| crystal | space group | case | theory | remark | Ti 2p BE shift referenced to the titanium-on-hafnium defect with charge 0 [eV] | final-state screening term in ΔEB(Ti 2p) relative to Ti_Hf(q = 0) [eV] |
|---|---|---|---|---|---|---|
| monoclinic HfO2 | P21/c | S_O–Ti_Hf center, charge +2, on the O site with 3 Hf at 2.04 to 2.14 Å, atom: Ti with 6 O at 1.94 to 2.19 Å and 1 S at 2.33 Å, part of the defect | r2SCAN ΔSCF | such values missed their lab check, which had only other elements; less sure, as charge may have moved towards the hole | -0.15 | -0.24 |